Formula & Space group & Theory & Result \\
\hline
orthorhombic La$_2$Rh$_3$Ga$_5$ & Ibam & r2SCAN & color coordinate L* 74; CIELAB a* 4; CIELAB yellow-blue coordinate b* 3; CIELAB chroma C* 5 \\
rhombohedral SrBi$_2$Se$_4$ & R$\bar{3}$m & r2SCAN+rVV10 & incompressibility 36 GPa \\
chalcopyrite BeGeAs$_2$ & - & r2SCAN & computed min. direct gap 1.37 eV \\
monoclinic Na$_7$Al$_2$Sb$_5$ & P2$_1$/m & HSE06 & computed bandgap energy 0.76 eV \\
tetragonal Zr$_2$CrZn & P4/mmm & r2SCAN & zirconium site moment -0.31 μ_B; chromium site moment 2.59 μ_B \\
cubic Ca$_2$InSn & Fm$\bar{3}$m & r2SCAN & per-atom electron population of the occupied In(5s) states 1.7; normalized first moment of the occupied In 5s projected density of states about E$_F$ -5.38 eV; per-atom electron population of the occupied In(5p) states 2.7; normalized first moment of the occupied In 5p projected density of states about E$_F$ -1.81 eV; per-atom electron population of the occupied Sn(5s) states 1.7; normalized first moment of the occupied Sn 5s projected density of states about E$_F$ -7.31 eV \\
PbSc2S4 & Pnma & HSE06 & computed bandgap energy 2.40 eV \\
tetragonal PbYGaCl$_6$ & P4$_2$nm & r2SCAN+rVV10 & E$_f$ -1.81 eV/atom \\